detailed balance with unit sticking on RPBE//rev-vdW-DF2 gives cyclo-CH<sub>2</sub>CH<sub>2</sub>CH<sub>2</sub>CHCH_ads at the Ir(211) surface (remark: the same calculation in rev-vdW-DF2 missed its lab check on binding energies) a log10(k<sub>des</sub>/s⁻¹) at 200 °C of 7.0, a log10(k<sub>des</sub>/s⁻¹) at 300 °C of 8.8 and a log10(k<sub>des</sub>/s⁻¹) at 400 °C of 10.1. optB88-vdW//rev-vdW-DF2 predicts that Al(C2H5)2Cp adsorbed on Al/Sc-terminated Al3Sc(111) (remark: the same calculation in rev-vdW-DF2 missed its lab check on binding energies) has a G<sub>ads</sub> (harmonic), 10 Pa, 200 °C of -0.05 eV, a G<sub>ads</sub> (harmonic), 10 Pa, 300 °C of 0.27 eV and a G<sub>ads</sub> (harmonic), 10 Pa, 400 °C of 0.58 eV. r2SCAN-D4//ωB97X-D3(BJ) predicts that the gas-phase ion-pair formation e⁻ + HfCp2Cl2 → HfCpCl2⁺ + Cp⁻ + e⁻ (remark: not checked against measurements) has a 0 K thermochemical threshold energy of 8.84 eV. DD-PBE0 on HSE06 geometries predicts that a carbon-for-oxygen substitution paired with an oxygen monovacancy in ordered Hf<sub>0.5</sub>Zr<sub>0.5</sub>O<sub>2</sub> [Pc, No. 7] (polar orthorhombic phase, Hf and Zr in alternate (001) planes, charge -1, spin 1/2, on the O site with 1 Hf and 2 Zr at a mean 2.11 Å and the O site with 2 Hf and 2 Zr at a mean 2.19 Å, about C1 symmetry, nucleus: C with 2 Zr at 2.08 to 2.18 Å and 2 Hf at 2.12 to 2.15 Å, part of the defect, 4.43 Å from the atom with the most spin) (remark: this charge is never the stable one) has a ¹³C isotropic hyperfine parameter a<sub>iso</sub> of 7.46 MHz, a dipolar ¹³C hyperfine coupling constant T (A∥ = a<sub>iso</sub> + 2T) of 4.75 MHz and a Voronoi atomic spin population ρ of 0.061 electrons. r2SCAN+rVV10 gives NMe3 adsorbed on amorphous SiO2 with 4.1 F per nm² (undissociated, 0.69 molecules/nm²) (remark: one small patch, and a learned potential made the glass; the surface is metastable, as it has a lower form) a shortest bond length between an N atom of the adsorbate and an Si atom of the surface of 2.16 Å, a largest adsorption-induced change in C-N bond length of 0.030 Å and a largest adsorption-induced change in C-H bond length of -0.012 Å. PBE0-D3(BJ)//ωB97X-D3(BJ) gives gaseous Nb(O)H2 (name: dihydridooxoniobium) (remark: not checked against measurements; a ground state's spin is unsure) an adiabatic ionisation energy to the rearranged cation of 7.86 eV. r2SCAN with HSE06 band edges predicts that Mn on Ga's site in β-Ga2O3 [C2/m] (on the 4i site with 6 O neighbours at a mean 2.00 Å) (remark: such peaks were too low in GaN; this method missed its lab check on levels) has an emission peak energy for radiative hole capture in charge state 0 of 1.63 eV. rev-vdW-DF2//r2SCAN+rVV10 gives the etch step SF6(g) → 3 F (each on 1 Si) + SF3 (near the surface, with no covalent bond to it), where the SF3 is held as a cation (SF6 breaking its S-F bond) on bare CoSi2(111), ending in a Si-Co-Si trilayer (1.10 nm² cell) (remark: not checked against measurements) an adsorption energy before reaction (negative if bound) of -0.17 eV and an energy of the product relative to the separated reactants of -4.27 eV. DD-RSH-CAM predicts that an arsenic-for-scandium substitution in cubic Sc<sub>2</sub>O<sub>3</sub> (8a site, CN = 6 (O), d<sub>avg</sub> = 2.12 Å) has a d<sub>NN</sub>(As–O) at q = +2 of 1.85 Å, an off-centre displacement of the As atom at charge +2 of 0.00 Å, a d<sub>NN</sub>(As–O) at q = 0 of 1.84 Å and an off-centre displacement of the As atom at charge 0 of 0.31 Å. r²SCAN gives Ag [Fm-3m] (remark: not checked against measurements) a G/A (ballistic) across (001) of 0.856 ×10¹⁵ S/m², a G/A (ballistic) across (110) of 0.907 ×10¹⁵ S/m², a G/A (ballistic) across (111) of 0.865 ×10¹⁵ S/m² and a direction-averaged specific Sharvin conductance of 0.881 ×10¹⁵ S/m². PBEsol + Boltzmann transport with a constant mean free path gives SrPdIn<sub>4</sub> [Cmcm, No. 63] (r2SCAN-relaxed structure, a < c < b) (remark: the same calculation in r2SCAN missed its lab check) a single-band carrier concentration at 295 K from the absolute value of the mean R<sub>H</sub> of 6.25 ×10²² cm⁻³ and a Hall mobility at 295 K divided by the mean free path in nm of 0.601 cm² V⁻¹ s⁻¹. B2GP-PLYP-D3(BJ)//ωB97X-D3(BJ) gives the gas-phase dissociative ionization e⁻ + SH(NMe2) → S(NMe2) + H⁺ + 2 e⁻ (remark: not checked against measurements) a 0 K thermochemical threshold energy of 16.38 eV. r2SCAN on r2SCAN+rVV10 geometries gives a Mo atom (bonded to 6 F, and to O of the surface) of intact adsorbed MoF6 on amorphous HfO<sub>2</sub> with a surface OH density of 6.7 nm⁻² (adsorbed at an areal density of 0.84/nm²) (remark: one small patch, and a learned potential made the glass; partly dissociated, with a bond stretched by over 18%; a bond of the surface opens) a ground-state QTAIM charge of Mo of 3.04 e. HSE gives a nitrogen-for-oxygen substitution in alpha-quartz GeO<sub>2</sub> [P3<sub>1</sub>21, No. 152] (ground-state configuration in each charge state) (remark: not checked against measurements) a (0/−) CTL above the VBM of 3.53 eV, a d(E<sub>T</sub> − E<sub>V</sub>)/dp, 0/-1 level of 1 meV/GPa and a d[E<sub>C</sub> − ε(0/-1)]/dP of 55 meV/GPa. r2SCAN with half a core hole gives an O atom (of a hydroxyl; neighbours Zn at 2.04 Å (which has 4 O), In at 2.21 Å (6 O), In at 2.25 Å (6 O); H at 1.008 Å; 1.01 Å from the defect) at interstitial H (charge +1; as a hydroxyl; nearest metals In at 2.3 Å, Zn at 2.5 Å, In at 2.6 Å, In at 2.6 Å and In at 2.9 Å) in amorphous In-Zn oxide (In:Zn = 1:1) (1 eV broadening, energy scale calibrated to ZnO's measured peak) (remark: such values missed their lab check; a learned potential made the glass) an onset energy of the oxygen K-edge NEXAFS spectrum at the 0.25 Mb level of 533.18 eV, an intensity-weighted mean energy of the O K-edge absorption (528–548 eV) of 539.72 eV, an O K-edge NEXAFS peak position (1st of 2) of 534.9 eV and an O K-edge photoabsorption peak location (no. 2 of 2) of 540.2 eV. CCSD(T)//ωB97X-D3(BJ) predicts that the reaction of SiH<sub>3</sub>CH<sub>3</sub> with HCl to form SiH<sub>3</sub>Cl and CH<sub>4</sub> in the gas phase has a ΔH<sub>r</sub>(T = 298 K) of -90.5 kJ/mol.